Computed values

We ran r2SCAN+rVV10 on AcHIBr [R3m] and found that its Ac-site Vzz is 18.0 ×10²¹ V/m², its quadrupole asymmetry parameter for actinium is 0.00, its H-site Vzz is -0.33 ×10²¹ V/m², its quadrupole asymmetry parameter for hydrogen is 0.00, its H quadrupolar coupling constant CQ (absolute value) is 0.023 MHz and its frequency of the uppermost H NQR line is 0.017 MHz.

We ran HSE on tetragonal K₂GaCl₄F [P4/mmm] and found that its calculated energy gap is 4.81 eV.

We ran r2SCAN+rVV10 on trigonal LiTlZrCl₆ [P3̄1c] and found that its Cl quadrupolar coupling constant CQ (absolute value) is 11.2 MHz and its frequency of the uppermost Cl NQR line is 5.69 MHz.

When monoclinic RbK₃Cd₂Pb₂ [Pm] is calculated with r²SCAN, the mean atomic volume is 39.9 A^3/atom.